DFT results

A free-standing 0.74 nm diameter [001] nanowire of Cu3Al (space group Pmmn) (with the a axis shorter than b, 16 atoms per repeat, as Al4Cu12, 300 K, current along the wire) was studied in r²SCAN (remark: not checked against measurements), where its ballistic conductance at E − E$_F$ = -0.2 eV equals 4.32 G₀, its ballistic conductance at E − E$_F$ = -0.1 eV equals 4.91 G₀, its ballistic conductance at E − E$_F$ = +0.1 eV equals 5.80 G₀ and its ballistic conductance at E − E$_F$ = +0.2 eV equals 6.27 G₀.

Within PBEsol + non-self-consistent spin-orbit coupling on rescaled r2SCAN geometries, a free-standing 1.07 nm diameter [2-1-10] nanowire of TaSi2 (space group P6222) (30 atoms per repeat, as Ta10Si20, 300 K, current along the wire) (remark: not checked against measurements; partly reconstructed from the ideal cut; functionals differ widely on its moments) is found to have a ballistic Landauer conductance of 2.49 G₀, a G$_{ballistic}$/A of 0.215 ×10¹⁵ S/m², a ballistic G/A as a fraction of the bulk value of 0.577 and a bulk-normalized conductivity (CRTA, same τ as bulk) of 0.182.

A freestanding nanowire (growth direction [110], diameter 0.96 nm) of Al$_3$Zr (space group I4/mmm) (Strukturbericht D0₂₃, 24 atoms per translational repeat, stoichiometry Al$_{18}$Zr$_6$, at 300 K, longitudinal current) was studied in PBEsol + non-self-consistent spin-orbit coupling on rescaled r2SCAN geometries (remark: not checked against measurements; functionals differ widely on its moments), where its ballistic Landauer conductance equals 3.38 G₀, its G$_{ballistic}$/A equals 0.360 ×10¹⁵ S/m², its ballistic G/A as a fraction of the bulk value equals 0.830 and its bulk-normalized conductivity (CRTA, same τ as bulk) equals 0.246.

A free-standing 0.56 nm diameter [100] nanowire of TiAl (space group P4/mmm) (indices of the four-atom cell, 6 atoms per repeat, as Al3Ti3, 300 K, current along the wire) was studied in r²SCAN (remark: not checked against measurements; magnetic here, unlike the bulk, perhaps spuriously; functionals differ widely on its moments; another spin state competes), where its ballistic conductance at E − E$_F$ = -0.2 eV equals 1.89 G₀, its ballistic conductance at E − E$_F$ = -0.1 eV equals 1.14 G₀, its ballistic conductance at E − E$_F$ = +0.1 eV equals 1.22 G₀ and its ballistic conductance at E − E$_F$ = +0.2 eV equals 1.49 G₀.

A freestanding nanowire (growth direction [110], diameter 0.44 nm) of RhSi (space group P2$_1$3) (8 atoms/cell, cell formula Rh$_4$Si$_4$, 300 K, I ∥ wire axis) was studied in PBEsol + non-self-consistent spin-orbit coupling on rescaled r2SCAN geometries (remark: not checked against measurements; partly reconstructed from the ideal cut; run without spin, though it may be magnetic), where its ballistic conductance at E − E$_F$ = -0.1 eV equals 1.55 G₀.

A free-standing 0.97 nm diameter [2-1-10] nanowire of VSi2 (space group P6222) (27 atoms per repeat, as V9Si18, 300 K, current along the wire) was studied in PBEsol on rescaled r2SCAN geometries (remark: not checked against measurements; partly reconstructed from the ideal cut), where its ballistic Landauer conductance equals 4.12 G₀, its G$_{ballistic}$/A equals 0.430 ×10¹⁵ S/m², its ballistic G/A as a fraction of the bulk value equals 0.999, its bulk-normalized conductivity (CRTA, same τ as bulk) equals 0.984 and its ratio of majority-spin to total ballistic conductance equals 53 %.

Within RPBE on rescaled r2SCAN geometries, a freestanding nanowire (growth direction [2$\bar{1}$$\bar{1}$0], diameter 0.81 nm) of Ta$_2$N (space group P$\bar{3}$m1) (12 atoms/cell, cell formula Ta$_8$N$_4$, 300 K, I ∥ wire axis) (remark: not checked against measurements) is found to have a ballistic Landauer conductance of 2.85 G₀, a G$_{ballistic}$/A of 0.416 ×10¹⁵ S/m², a ballistic G/A as a fraction of the bulk value of 0.613, a bulk-normalized conductivity (CRTA, same τ as bulk) of 0.226 and a proportion of the ballistic conductance G$_{bal}$ in the spin channel with the higher transmission of 51 %.

Within PBEsol on rescaled r2SCAN geometries, a free-standing 1.05 nm diameter [010] nanowire of Ni2Si (space group Pnma) (30 atoms per repeat, as Ni20Si10, 300 K, current along the wire) (remark: not checked against measurements; functionals differ widely on its moments; its moments gain little, and may vanish with more k-points) is found to have a ballistic conductance at E − E$_F$ = -0.2 eV of 6.46 G₀, a ballistic conductance at E − E$_F$ = -0.1 eV of 6.76 G₀, a ballistic conductance at E − E$_F$ = +0.1 eV of 5.76 G₀ and a ballistic conductance at E − E$_F$ = +0.2 eV of 8.42 G₀.

Within PBEsol + non-self-consistent spin-orbit coupling on rescaled r2SCAN geometries, a free-standing 0.59 nm diameter [2-1-10] nanowire of NbSi2 (space group P6222) (9 atoms per repeat, as Nb3Si6, 300 K, current along the wire) (remark: not checked against measurements; partly reconstructed from the ideal cut; functionals differ widely on its moments) is found to have a ballistic conductance at E − E$_F$ = -0.2 eV of 1.31 G₀, a ballistic conductance at E − E$_F$ = -0.1 eV of 1.98 G₀, a ballistic conductance at E − E$_F$ = +0.1 eV of 2.04 G₀ and a ballistic conductance at E − E$_F$ = +0.2 eV of 1.16 G₀.

A freestanding nanowire (growth direction [100], diameter 0.45 nm) of Ta$_2$Si (space group I4/mcm) (6 atoms/cell, cell formula Ta$_4$Si$_2$, 300 K, I ∥ wire axis) was studied in r²SCAN (remark: not checked against measurements), where its ballistic conductance at E − E$_F$ = -0.2 eV equals 2.00 G₀, its ballistic conductance at E − E$_F$ = -0.1 eV equals 2.04 G₀, its ballistic conductance at E − E$_F$ = +0.1 eV equals 2.18 G₀ and its ballistic conductance at E − E$_F$ = +0.2 eV equals 2.92 G₀.

Within PBEsol + non-self-consistent spin-orbit coupling on rescaled r2SCAN geometries, a freestanding nanowire (growth direction [10$\bar{1}$0], diameter 1.03 nm) of Pt$_2$Al$_3$ (space group P$\bar{3}$m1) (38 atoms/cell, cell formula Al$_{22}$Pt$_{16}$, 300 K, I ∥ wire axis) (remark: not checked against measurements) is found to have a ballistic conductance at E − E$_F$ = -0.2 eV of 2.75 G₀, a ballistic conductance at E − E$_F$ = -0.1 eV of 2.97 G₀, a ballistic conductance at E − E$_F$ = +0.1 eV of 2.87 G₀ and a ballistic conductance at E − E$_F$ = +0.2 eV of 3.16 G₀.

Within RPBE on rescaled r2SCAN geometries, a freestanding nanowire (growth direction [111], diameter 1.97 nm) of Ta (space group Im$\bar{3}$m) (temperature 300 K, axial current flow, 48 atoms in the 1D unit cell) (remark: not checked against measurements; the k-mesh may miscount a channel) is found to have a ballistic Landauer conductance of 25.9 G₀, a G$_{ballistic}$/A of 0.649 ×10¹⁵ S/m², a ballistic G/A as a fraction of the bulk value of 0.384 and a bulk-normalized conductivity (CRTA, same τ as bulk) of 0.191.